{"compound": "Ni3Pb", "space_group": "Pm-3m, cubic", "method": "r2SCAN", "near-Fermi-level density of states (DOS, window half-width ≈ 0.4 eV) [states/eV per atom]": 0.841}
{"compound": "Xe", "space_group": "Im-3m, cubic", "system": "sheared by +2.4% between the [001] and [110] axes", "method": "HSE06+D3", "avg. NN distance r_NN [Å]": 4.508}